Computed values

Calculations on a surface Ga atom (bonded to 3 As, and to N of the adsorbate; 0.5 Å below the adsorbate-free surface's top heavy atom) beside intact adsorbed pyridine on clean In₀.₅Ga₀.₅As(110) (adsorbed at a surface density of 0.69 × 10¹⁴ per cm²) with r²SCAN ΔSCF on r²SCAN+rVV10 geometries (remark: its lab check passed, but had no case like this; the alloy is an ordered stand-in; its calibration, in a metal, may not carry over) yield a core-level Ga 2p3/2 binding energy (from the vacuum level of the adsorbate-free surface, calibrated to one measured line) of 1121.83 eV.
With PBEsol ΔSCF on r²SCAN+rVV10 geometries, we obtain for a surface Ga atom (bonded to 3 O, and to C of the adsorbate; 0.1 Å above the adsorbate-free surface's top heavy atom) beside reacted ZnEt2 (split into C2H5Zn (on Ga and O) and C2H5 (on Ga)) on bare β-Ga2O3(010) (coverage 0.73 per nm²) (remark: its lab check passed, but had no case like this; the surface is metastable, as it has a lower form; its calibration, in a metal, may not carry over; other products may be lower) a core-level Ga 2p3/2 binding energy (from the vacuum level of the adsorbate-free surface, calibrated to one measured line) of 1122.52 eV.